Calculated properties

We ran DFT (PBEsol) on a neutral Pt vacancy (next to 4 Cu, 5 Pt and 3 Y) in Y2Pt5Cu5 (Pmmm) (24-atom cell) and found that its electronic DOS in a window of about ±0.4 eV centered on the Fermi energy is 0.389 states/eV per atom.
When the (010) V2Ru surface (Cmcm, #63) (12.6 Å thin film) is calculated with DFT (PBEsol), the E_surf is 2.7 J/m².